Simulation summary

Crystal	Symmetry	Theory	Result
Ti8InSb2	C2/m, no. 12	r²SCAN	C46 2.5 GPa
Nb7W	I4/mmm, no. 139	r²SCAN	C11 224 GPa; C12 196 GPa; C13 145 GPa; C33 273 GPa; C44 17.8 GPa; C66 62.5 GPa
Ca2RhAgN	P4/mmm, no. 123	r²SCAN	C11 127 GPa; C12 24.2 GPa; C13 47.8 GPa; C33 321 GPa; C44 31.7 GPa; C66 29.0 GPa
BiSbAs2	Pm, no. 6	r²SCAN+rVV10	C44 18.3 GPa; C55 17.7 GPa; C66 50.5 GPa; C15 7.7 GPa; C25 10.2 GPa; C35 16.0 GPa
Ba3Al2GeSi	Imm2	r²SCAN	C11 91.5 GPa; C12 14.2 GPa; C13 18.1 GPa; C22 67.3 GPa; C23 23.6 GPa; C33 61.9 GPa
IrGa2Ge	Cmcm, no. 63	r²SCAN	C44 65.3 GPa; C55 66.2 GPa; C66 28.8 GPa
Y5Pd2Al4	Pbam, no. 55	r²SCAN	C11 111 GPa; C12 53.7 GPa; C13 56.3 GPa; C22 136 GPa; C23 54.6 GPa; C33 108 GPa
Co13Ni2	P-1	r²SCAN	C45 -49.9 GPa; C46 1.1 GPa; C56 -0.6 GPa